Computed values

Experiment gives MnS (F-43m) an ordered moment of 5 μB (β, for Mn, 4.7 K). Calculations on beta-MnS with PBEsol yield a Mn spin moment of 3.62 μ_B.